DFT results

| compound | symmetry | case | theory | remark | electron-wind coefficient K = Z*_wind ρ for current along the jump (negative for a push along the electron flow) [micro-ohm cm] |
|---|---|---|---|---|---|
| Ru2Al3 | I4/mmm | jump of one matrix ruthenium atom into an adjacent vacant ruthenium site, 3.02 Å hop along (0, 0, -0.21) in fractional coordinates | RPBE + a wind-force scattering model | the same calculation in r2SCAN missed its lab check; its sign is often wrong in transition metals | -370 |
| Al2Ca | Fd-3m | jump of one host Al atom into a neighboring Al vacancy, 2.82 Å jump with fractional vector 0, 0.25, 0.25 | RPBE + a wind-force scattering model | the same calculation in r2SCAN missed its lab check | -307 |
| pentatungsten trisilicide | I4/mcm | jump of one matrix tungsten atom into an adjacent vacant tungsten site, 2.47 Å hop between symmetry-equivalent W sites (Wyckoff 4b), jump vector (0, 0, -0.5) in fractional coordinates | r2SCAN + a wind-force scattering model | this method missed its lab check; its sign is often wrong in transition metals | -142 |
| molybdenum | Im-3m | migration of a substitutional Ga impurity atom into a neighboring V_Mo, 2.73 Å hop along (0.5, 0.5, 0.5) in fractional coordinates | RPBE + a wind-force scattering model | the same calculation in r2SCAN missed its lab check; its sign is often wrong in transition metals | 40 |